{"formula": "fluorinated silica glass (SiOF) at 7 at.% F (simulated as Si36F8O68)", "case": "reaction Si-O + H2O → Si-OH + H-O of one molecule with one Si-O bond, a single typical 1.62 Å bond between the attacked Si (bound to 4 O) and the leaving O (bound to 2 Si, bond angle 150°)", "xc": "transition-state theory on r2SCAN+rVV10", "remark": "not checked against measurements; the glass is a bond-switching model; no tunnelling or back reaction", "log10 of the pre-exponential factor in s⁻¹ at 900 °C, including the zero-point contribution": 11.5}
{"formula": "gaseous InMe2(dmp)", "case": "name: (3-dimethylaminopropyl)dimethylindium (DADI)", "xc": "ωB97M-V without VV10//ωB97X-D3(BJ)", "electric dipole moment [D]": 3.39}